Compound & Symmetry & System & Functional & Remark & Result \\
\hline
Lu-doped zinc-blende Al$_{0.75}$Sc$_{0.25}$N (2.08% of cations replaced) & - & no applied stress, one SQS realization with cell contents Al$_{35}$Sc$_{12}$LuN$_{48}$ & GGA-PBEsol & not checked against measurements & a-axis lattice constant 4.509 Å \\
HCOOH* + Cl* → HCOO* + HCl* on Co(0001) & - & - & optB88-vdW//rev-vdW-DF2 & the same calculation in rev-vdW-DF2 missed its lab check; the top lies below the separated reactants or products & energy barrier measured from the isolated adsorbed reactants 0.87 eV \\
Ge & #227 & sheared along [-1-12] on (111), cell otherwise free to relax & r²SCAN & past the first instability in r2SCAN & d(Ge–Ge) (most elongated Ge–Ge bond, shear strain γ = 24.5%) 2.567 Å; d(Ge–Ge) (most elongated Ge–Ge bond, shear strain γ = 26.2%) 2.585 Å; d(Ge–Ge) (most elongated Ge–Ge bond, shear strain γ = 28%) 2.604 Å \\
monoclinic ZrO$_{2}$ & - & fluorine-vacancy pair (F$_{\mathrm{O}}$–V$_{\mathrm{O}}$), charge 0, spin 1/2, on the O site with 4 Zr at a mean 2.21 Å and the O site with 3 Zr at a mean 2.09 Å, about C1 symmetry, nucleus: Zr with 7 O at 2.04 to 2.29 Å, 5.81 Å from the atom with the most spin & r2SCAN on HSE06 geometries & hardly checked against measurements for such a metal; the orbital term is left out, and may be large; the isotropic part lacks core polarization; in a test radical the isotropic part was over 25% off the all-electron value & ⁹¹Zr dipolar hyperfine term T (A∥ = a$_{iso}$ + 2T) 0.53 MHz \\
the gas-phase dissociative electron attachment e⁻ + Sb(CF3)2 → Sb(CF3) + CF3⁻ & - & - & PBE0-D3(BJ)//ωB97X-D3(BJ) & not checked against measurements & 0 K thermochemical threshold energy 0.58 eV \\
gaseous ZnEt(NiPr2) & - & name: (diisopropylamido)(ethyl)zinc & ωB97X-D3(BJ) & - & centre-to-ligand Zn–C distance 1.942 Å; zinc–nitrogen distance 1.827 Å; θ_C-Zn-N 178 deg \\
amorphous In-Ga-Zn oxide (In:Ga:Zn = 4:1:1) & - & O atom (bonded to 3 In and 1 Zn; 2.68 Å from the defect) at interstitial H (charge -1; as H on metal; nearest metals In at 1.9 Å, Zn at 2.0 Å, In at 2.0 Å, Ga at 3.2 Å and In at 3.5 Å) & r²SCAN & not checked against measurements; a learned potential made the glass; usually not the lowest form at this charge; without the cell's charged background, about 0.2 eV higher per unit of positive charge; with the core hole its sign may differ & initial-state contribution to the O 1s binding energy shift from the average over O atoms in the defect-free film 0.08 eV; initial-state ΔBE(O 1s) vs. the same atom without the defect -0.03 eV \\
Hf$_{0.5}$Zr$_{0.5}$O$_{2}$ (polar orthorhombic Pca2₁) doped with La on 6.25% of the cation sublattice and charge-balanced by vacancies on 1.56% of O sites & - & lattice-matched to the polar phase's (001) plane under -3% biaxial strain, own minimum-energy orientation, cation disorder from a single Hf$_{15}$Zr$_{15}$La$_{2}$O$_{63}$ SQS & r2SCAN+rVV10 & - & volume/cation 33.61 Å³; mean of the two in-plane normal stresses (positive in tension) -5.0 GPa \\
free-standing θ-Al$_{2}$O$_{3}$(010) slab (C2/m) with 3 cation layers & - & clean slab, indexed to a 11.8 × 2.9 × 5.6 Å bulk cell & r2SCAN+rVV10 & not checked against measurements; the film left that phase as it relaxed, and what it became depends on the search; the k-mesh can miss a band edge & ionisation potential averaged over the two faces 7.85 eV; average electron affinity (EA) of the top and bottom surfaces 3.27 eV; theoretical band gap (counting any surface states) 4.58 eV \\
normal-density amorphous SiO$_{2}$ generated by bond switching & - & one NH3 molecule, single-cell bottleneck in a ring containing 7 silicon and 7 oxygen atoms, center-to-nearest-atom distance 2.23 Å in the pristine glass, closest approach 1.87 Å between H and O & r2SCAN on r2SCAN+rVV10 geometries & not checked against measurements; the glass is a bond-switching model; a lower path may be missing & energy barrier for permeation from the gas phase to the highest saddle point on the most favourable path through the glass 0.62 eV; migration energy E$_{m}$ (deepest site to the peak of the lowest-barrier path across the glass) 1.01 eV \\
gaseous Sb(SiMe3)3⁺ & - & doublet, cation of: tris(trimethylsilyl)antimony & ωB97X-D3(BJ) & - & centre-to-ligand Sb–Si distance 2.547 Å; Si–Sb–Si interatomic angle 114 deg \\
[Hf(O$_{2}$)(OH)$_{4}$(H$_{2}$O)]²⁻ + H$_{2}$O$_{2}$ ⇌ [Hf(HO$_{2}$)(O$_{2}$)(OH)$_{3}$(H$_{2}$O)]²⁻ + H$_{2}$O in water & - & ligand, in any protonation state: peroxide & PBE0-D3(BJ)/SMD//B3LYP-D4 with 12 explicit outer waters & not checked against measurements, and ωB97M-V/SMD's mean absolute error on binding constants is 1.8 log units & base-10 logarithm of the equilibrium constant at 25 °C 2.6 \\
the gas-phase dissociative electron attachment e⁻ + Nb(NtBu)Br2 → Nb(NtBu)Br⁻ + Br & - & - & ωB97M-V//ωB97X-D3(BJ) & not checked against measurements & 0 K thermochemical threshold energy 2.75 eV \\
non-crystalline InGaZnO$_{4}$ formed by cooling at 3 kelvin per picosecond & - & O atom (neighbours Ga at 1.81 Å (which has 4 O), Ga at 1.85 Å (4 O), Zn at 1.95 Å (4 O)), pristine, quenched model 4, 1 eV broadening, energies calibrated against the measured ZnO peak & r2SCAN with half a core hole & not checked against measurements; a learned potential made the glass & cross section at the 1st of 3 maxima in the O K-edge NEXAFS spectrum 0.61 Mb; maximum cross-section σ$_{max}$ of O K-edge absorption peak 2 of 3 1.33 Mb; peak absorption cross section σ$_{peak}$ at the oxygen K edge (3rd peak out of 3) 0.70 Mb \\
4H-SiC & - & aluminum at the carbon position (Al$_{\mathrm{C}}$), lowest-energy configuration for each charge state & HSE06 & the same atoms are lower as another defect; the spin is unsure; not checked against measurements & ε(+/0) − E$_{v}$ 1.44 eV; pressure derivative of the (+1/0) level position above the valence-band maximum 9 meV/GPa; pressure coefficient of E$_{C}$ − ε(+1/0) -7 meV/GPa \\
H interstitial close to the Si(001)/Si$_{3}$N$_{4}$ interface & - & bonded to 1 N (charge +1) or 2 Si (charge -1), 0.5 Å into Si from interface 1 & HSE06 & one site in one model; one charge is only metastable; the H stays a proton, with its electrons on the stack's own atoms; this method missed its lab check; includes rebonding & E − E$_{v}$ of Si for the vertical 0 → +1 transition 0.22 eV; E(q = +1, geometry of q = 0) − E(q = +1, relaxed geometry) 1.45 eV; ΔQ (+1/0) 9.5 amu^½ Å \\
the gas-phase ion-pair formation e⁻ + Fe(CO)5 → Fe(CO)4⁻ + CO⁺ + e⁻ & - & - & PBE0-D3(BJ)//ωB97X-D3(BJ) & not checked against measurements; the double hybrid and the other functionals disagree & 0 K thermochemical threshold energy 13.37 eV \\
dissociative electron capture by gaseous ZnCl$_{2}$ to give ZnCl + Cl⁻ & - & - & B2GP-PLYP-D3(BJ)//ωB97X-D3(BJ) & not checked against measurements & 0 K thermochemical threshold energy 0.80 eV \\
gaseous SnMe(NH2)2 & - & name: diamido(methyl)tin & binary-encounter-Bethe (BEB) theory on Hartree-Fock orbitals with an ωB97M-V threshold & not checked against measurements & σ$_{ion}$ (total, electron impact, 50 eV) 11.7 Å²; σ$_{ion}$ (total, electron impact, 70 eV) 12.2 Å²; σ$_{ion}$ (total, electron impact, 100 eV) 11.7 Å²; σ$_{ion}$ (total, electron impact, 200 eV) 9.11 Å²; σ$_{ion}$ (total, electron impact, 500 eV) 5.26 Å²; σ$_{ion}$ (total, electron impact, 1000 eV) 3.17 Å² \\
gas-phase reaction GaH2(NCO) → GaH2 + NCO & - & - & PBE0-D3(BJ) & - & Ga-N bond length to the leaving ligand in the reactant 1.834 Å; Wiberg-Mayer bond order to the leaving group (total) 0.82; compliance-based force constant of the bond that breaks 289 N/m; net Bader charge on the leaving group in the reactant -0.67 e; D$_{e}$ (frozen fragment geometries) 457 kJ mol⁻¹ \\
a-In–Ga–Zn–O with cation ratio In:Ga:Zn = 4:2:3 & - & O atom (bonded to 1 In and 3 Zn; 3.02 Å from the defect) at an O vacancy (charge +2; the missing O was bonded to 1 In, 1 Ga and 2 Zn; nearest metals Zn at 2.1 Å, In at 2.5 Å, Ga at 2.6 Å, Zn at 2.7 Å and Zn at 3.5 Å) & LAK on r2SCAN geometries & such values missed their lab check; a learned potential made the glass; includes a lasting rearrangement of the glass & NQCC C_Q for ¹⁷O 2.14 MHz \\
initially bare Cu(100), after adsorbing 11.8 I per nm² & - & removal of one surface atom as CuI2(g), 1.01 nm² cell & rev-vdW-DF2//r2SCAN+rVV10 & not checked against measurements; a rebuilt layer, which a real surface needn't reach; an upper bound & E$_{rem}$, lowest value among the sites found, any ligands sourced from the surface 1.72 eV \\
SnO$_{2}$ & #136 & glide by [110] on the (001) slip plane, cut between adjacent atomic planes with a spacing of 1.60 Å & HSE06 on r2SCAN geometries & not checked against measurements; a relaxation didn't converge; the crystal came apart on this path, so it's no barrier to slip & γ$_{us}$ (normal relaxation only) 4744 mJ/m² \\
N-Si2Ga dangling bond near the polar GaN/Si$_{3}$N$_{4}$ interfaces & - & 1.4 Å into the amorphous Si3N4 from interface 1, the Ga face, (0001), of GaN against Si3N4, total charge 0, reaction: N• + H2 → N-H + H & HSE06 & one path at one site in one model; the dangling bond's spin starts on another atom; not checked against measurements & E$_{a}$,fwd 0.56 eV; reverse barrier 0.54 eV; energy of the final state relative to the initial state 0.02 eV \\
fluorite AuAl2(110) with one adsorbed C atom per cell & - & 153 Å² surface cell & LAK + Boltzmann transport & the same calculation in r2SCAN missed its lab check on pure metals; the bare face reconstructs in this cell & diffusivity of surface scattering, 1 - p (0 if perfectly specular) 0.755; surface-scattering contribution to the resistivity–thickness product per surface, thick-film limit, averaged over current directions 13.42 μΩ cm nm; dρ/d(1/t) per surface in the thick-film limit, J ∥ [1-10] 14.09 μΩ cm nm; dρ/d(1/t) per surface in the thick-film limit, J ∥ [001] 12.76 μΩ cm nm; σ$_{diff}$ per defect 72.7 Å²; resistivity-thickness product increment from surface defects, per unit areal density (1 nm⁻²), referenced to the clean surface 12.93 μΩ cm nm \\
freestanding (0001)-oriented film of wurtzite AlN (P63mc, 7 cation layers thick) & - & clean slab & r2SCAN+rVV10 & not checked against measurements; it may have no barrier to the lower form; only metastable & polar displacement at the film center normalized to the bulk value (along the bulk polar direction) 86 %; magnitude of the in-plane cation–anion polar displacement at the film center 0.000 Å; polar cation shift u$_{⊥}$ w.r.t. anions (film center, toward the + face) 0.508 Å \\
one Mo interstitial in carbon-doped oxide (SiCOH) with a methyl-to-Si ratio of 1/3 & - & q = 0, mean over supercells & r²SCAN & the glass is a bond-switching model; a saddle is unconfirmed & Bader charge of molybdenum (Mo) at the saddle point of the diffusion hop 0.48 e; total magnetisation at the diffusion saddle point 4 Bohr magnetons; first-neighbor distance of Mo at the saddle point for migration 1.94 Å; distortion energy of the amorphous matrix at the saddle point for migration 2.49 eV \\
the gas-phase dissociative electron attachment e⁻ + TaOBr2 → TaOBr⁻ + Br & - & - & PBE0-D3(BJ)//ωB97X-D3(BJ) & not checked against measurements; includes a large, rough spin-orbit shift & 0 K thermochemical threshold energy 2.80 eV \\
pristine Si$_{0.5}$Ge$_{0.5}$(100) with buckled dimers in a p(2×2) arrangement & - & C atom (bonded to H and 2 C) of intact adsorbed hexafluoroacetylacetone (enol), adsorbate coverage of 0.82 per nm² & r2SCAN ΔSCF on r2SCAN+rVV10 geometries & not checked against measurements; one random arrangement of the alloy; less sure, as electrons probably drifted into a level that the hole pulls down & ΔBE(C 1s) vs. C bonded to H and 2 C in Hhfac(g) -2.25 eV; final-state (screening) part of the C 1s shift (relative to C bonded to H and 2 C in gaseous Hhfac) -2.03 eV \\
the gas-phase dissociation IrClBr2⁻ → IrBr2⁻ + Cl & - & - & ωB97M-V//ωB97X-D3(BJ) & not checked against measurements; a ground state's spin is unsure & reaction energy for dissociation at 0 K 2.79 eV \\
gas-phase negative ion formation via e⁻ + PCl$_{2}$Br → PCl$_{2}$⁻ + Br & - & - & CCSD(T)//ωB97X-D3(BJ) & not checked against measurements & 0 K thermochemical threshold energy 0.92 eV \\
amorphous In-Zn mixed oxide with a molar In-to-Zn ratio of 5:1 & - & O atom (bonded to 3 In and 1 Zn at 2.07 to 2.20 Å), quenched structure 1, no defects & r²SCAN & such values missed their lab check; a learned potential made the glass & NQCC C_Q for ¹⁷O 3.97 MHz; EFG tensor asymmetry 0.76 \\